Simulation summary

lithium chlorite in P4<sub>2</sub>/ncm, tetragonal by derived from perturbation theory for the dielectric response (r²SCAN) -> in-plane birefringence 0.000
CaI<sub>3</sub>(SCN) in P2<sub>1</sub>/m, monoclinic by derived from perturbation theory for the dielectric response (r²SCAN) -> in-plane birefringence 0.381
Li<sub>2</sub>Br<sub>3</sub>O<sub>2</sub>(ClO<sub>2</sub>) in P-1, triclinic by derived from perturbation theory for the dielectric response (r²SCAN) -> in-plane birefringence 0.134
lutetium oxyiodide in Pmmn, orthorhombic by derived from perturbation theory for the dielectric response (r²SCAN) -> in-plane birefringence 0.236
SbBO<sub>3</sub> in Pc, monoclinic by derived from perturbation theory for the dielectric response (r²SCAN) -> in-plane birefringence 0.092
AsPS<sub>3</sub> in P1, triclinic by derived from perturbation theory for the dielectric response (r²SCAN) -> in-plane birefringence 0.296
YSeF in Pmmn by derived from perturbation theory for the dielectric response (r²SCAN) -> in-plane birefringence 0.270
SiAsCl in Pmn2<sub>1</sub>, orthorhombic by derived from perturbation theory for the dielectric response (r²SCAN) -> in-plane birefringence 0.197
InTeBr in P2<sub>1</sub>/c, monoclinic by derived from perturbation theory for the dielectric response (r²SCAN) -> in-plane birefringence 0.037
GaTeCl in Cmc2<sub>1</sub>, orthorhombic by derived from perturbation theory for the dielectric response (r²SCAN) -> in-plane birefringence 0.206
indium telluride chloride in Pnnm, orthorhombic by derived from perturbation theory for the dielectric response (r²SCAN) -> in-plane birefringence 0.202